Simulation summary

With r²SCAN with HSE06 band edges, we obtain for HfRh on BAs(110) (remark: this method failed its lab check) a Schottky barrier to the conduction band of 1.56 eV and a Schottky barrier to the valence band of 0.20 eV.

Calculations on Pbam Ti₉Se₂(010)/Pa3̄ SrN₂O₆(100) with r²SCAN+rVV10 with HSE06 band edges (remark: this method failed a lab check: a barrier's change between two metals on one substrate) yield a Schottky barrier to the conduction band of 0.77 eV and a Schottky barrier to the valence band of 5.01 eV.

Calculations on a Pt(111)/β-silicon nitride-type Si₃N₄(101̄0) stack with r²SCAN+rVV10 with HSE06 band edges yield a Schottky barrier to the conduction band of 4.00 eV.

With r²SCAN+rVV10 with HSE06 band edges, we obtain for Im3̄m K(110)/Ia3̄ Dy₂O₃(110) (remark: this method failed a lab check: a barrier's change between two metals on one substrate; 4f levels left out) a Schottky barrier to the conduction band of 1.20 eV and a Schottky barrier to the valence band of 4.29 eV.

Calculations on an Ag(001)/PbWO₄(101) stack with r²SCAN+rVV10 with HSE06 band edges yield a Schottky barrier to the conduction band of 1.70 eV.

Calculations on P6₃/mmc NiSb(0001)/P4₂/nmc Zn₃P₂(101) with r²SCAN+rVV10 with HSE06 band edges (remark: this method failed a lab check: a barrier's change between two metals on one substrate) yield a Schottky barrier to the conduction band of 0.78 eV and a Schottky barrier to the valence band of 0.39 eV.

With r²SCAN with HSE06 band edges, we obtain for YGa on BAs(110) (remark: this method failed its lab check) a Schottky barrier to the conduction band of 1.62 eV and a Schottky barrier to the valence band of 0.14 eV.

Calculations on Im3̄m W(110)/Pm3̄m LaAlO₃(110) with r²SCAN+rVV10 with HSE06 band edges (remark: this method failed a lab check: a barrier's change between two metals on one substrate) yield a Schottky barrier to the conduction band of 1.05 eV and a Schottky barrier to the valence band of 3.82 eV.

Calculations on the Al(111)/1L-PdS₂ contact with r²SCAN+rVV10 with HSE06 band edges (remark: the sheet didn't stay whole; this method failed a lab check: a barrier's change between two contacts, against spectra) yield a Schottky barrier to the conduction band of 0.762 eV and a Schottky barrier to the valence band of 1.475 eV.

With r²SCAN+rVV10 with HSE06 band edges, we obtain for Pm3̄m ScPt₃(100)/I4/mcm CsN₃(110) (remark: this method failed a lab check: a barrier's change between two metals on one substrate) a Schottky barrier to the conduction band of 4.14 eV and a Schottky barrier to the valence band of 1.26 eV.

Calculations on Pt(111) on In2O3(11−20) (corundum structure) with r²SCAN+rVV10 with HSE06 band edges yield a Schottky barrier to the conduction band of 0.16 eV.

Calculations on the Y(0001)/1L-SnO contact with r²SCAN+rVV10 with HSE06 band edges (remark: this method failed a lab check: a barrier's change between two contacts, against spectra) yield a Schottky barrier to the conduction band of 1.536 eV and a Schottky barrier to the valence band of 2.452 eV.